First-principles data

- ZB InP, defect pair of a Be atom occupying an In lattice site and P on the In site (BeIn–PIn), charge -1, Cs symmetry, local vibrational mode: the 10th highest of 13 found about its light atoms, in a phonon gap: DFT-r2SCAN (remark: further local modes may be missing; the cell may be too small) lesser of the fractional contributions to the mode kinetic energy from the 2 P neighbours 2.26 Å away from the Be of the defect 0.03
- B4 ZnO, defect pair of an Ag atom occupying a Zn lattice site and a Si atom occupying a Zn lattice site (AgZn–SiZn), charge +2, C1 symmetry, local vibrational mode: the 4th highest of 4, mostly of atoms other than the defect's Si: DFT-r2SCAN fraction of the mode's kinetic energy on an O atom 1.67 Å from the defect's Si (largest fraction among 3 such atoms) 0.30, kinetic energy distribution (KED) fraction for the 2nd most contributing of 3 O atoms located 1.67 Å from the defect Si 0.28, KE(O)/KE(mode) for O at 1.67 Å from defect Si (3rd highest ratio of 3 such atoms) 0.27, mode kinetic energy fraction on O at 1.63 Å from the defect's Si 0.11, proportion of the vibrational mode's kinetic energy localised on the silicon of the defect 0.03
- 4H-SiC, defect pair of a Cl atom occupying a C lattice site and a P atom occupying a Si lattice site (ClC–PSi), 4H polytype, charge 0, Cs symmetry, local vibrational mode: the 3rd highest of 3, mostly of atoms other than the defect's P, in a phonon gap: DFT-r2SCAN proportion of the vibrational mode's kinetic energy localised on the phosphorus of the defect 0.04
- zinc-blende GaP (space group F-43m), vacancy of Ga next to interstitial H, charge -2, C3v symmetry, local vibrational mode: the highest of 3, mainly a stretch of P-H: DFT-r2SCAN proportion of the vibrational mode's kinetic energy localised on the hydrogen of the defect 0.97, fractional contribution to the mode kinetic energy from a P neighbour 1.42 Å away from the H of the defect 0.03, angle between ⟨111⟩ and the displacement of the defect H atom 0 degrees
- hexagonal La2O3, Si atom occupying a La lattice site (SiLa), charge -1, Cs symmetry, local vibrational mode: the 2nd highest of 2: DFT-r2SCAN (remark: the structure may be metastable in r2SCAN) fraction of the mode's kinetic energy on an O atom 1.73 Å from the defect's Si (larger fraction of 2 such atoms) 0.40, proportion of the vibrational mode's kinetic energy localised on the silicon of the defect 0.40, proportion of the vibrational mode's kinetic energy carried by an O neighbour 1.73 Å away from the Si of the defect (lesser share of 2 such neighbours) 0.12, tilt of the defect Si atom's oscillation direction away from the c-axis 78 degrees
- hexagonal GaN, defect pair of a Sc atom occupying a Ga lattice site and interstitial N (Sc_Ga–N_i), charge +2, Cs symmetry, local vibrational mode: the 2nd highest of 3, in a phonon gap: DFT-r2SCAN proportion of the vibrational mode's kinetic energy localised on the nitrogen of the defect 0.47, fraction of the mode's kinetic energy on one N atom 1.18 Å from the defect N atom 0.40, fractional contribution to the mode kinetic energy from a Ga neighbour 2.02 Å away from the N of the defect 0.04, tilt of the defect N atom's oscillation direction away from the c-axis 42 degrees
- zinc-blende CdTe (space group F-43m), P on Te's site next to P on Te's site, charge +2, C1 symmetry, local vibrational mode: the 6th highest of 7 found about its light atoms: DFT-r2SCAN proportion of the vibrational mode's kinetic energy carried by one atom of the defect's phosphorus pair 0.21, fraction of the mode's kinetic energy on the other of the two defect P atoms 0.20, fractional contribution to the mode kinetic energy from a Cd neighbour 2.55 Å away from the P of the defect 0.19, modal KE fraction (nearby Te, higher value of 2) 0.11, fractional contribution of a nearby tellurium atom to the kinetic energy of the mode (lesser of 2 such contributions) 0.07, fractional contribution to the mode kinetic energy from a Cd neighbour 2.73 Å away from the P of the defect 0.06
- HfZrO4 (space group Pc, #7), defect pair of a La atom occupying a Zr lattice site and H at an interstitial site (La_Zr–H_i), polar orthorhombic phase, Hf and Zr in alternate (001) planes, charge 0, C1 symmetry, local vibrational mode: the 2nd highest of 2, a bend or wag of H across its bond to O: DFT-r2SCAN proportion of the vibrational mode's kinetic energy localised on the hydrogen of the defect 0.91, mode kinetic energy fraction on O at 0.97 Å from the defect's H 0.04
- cubic AlAs, defect pair of an Al vacancy and H at an interstitial site (V_Al–H_i), charge -2, C3v symmetry, local vibrational mode: the 2nd highest of 2, a bend or wag of H across its bond to As, 2-fold degenerate: DFT-r2SCAN proportion of the vibrational mode's kinetic energy localised on the hydrogen of the defect 0.90
- rhombohedral LaAlO3, defect pair of a Hf atom occupying an Al lattice site and H at an interstitial site (Hf_Al–H_i), charge 0, C1 symmetry, local vibrational mode: the 2nd highest of 3 found about its light atoms: DFT-r2SCAN proportion of the vibrational mode's kinetic energy localised on the hydrogen of the defect 0.98, tilt of the defect H atom's oscillation direction away from the c-axis 60 degrees
- bixbyite In2O3 (space group Ia-3), Mo on In's site next to N on O's site, charge +1, C1 symmetry, local vibrational mode: the highest of 2, mainly a stretch of Mo-N: DFT-r2SCAN proportion of the vibrational mode's kinetic energy localised on the nitrogen of the defect 0.85, fractional contribution to the mode kinetic energy from a Mo neighbour 1.78 Å away from the N of the defect 0.08, angle between ⟨110⟩ and the displacement of the defect N atom 11 degrees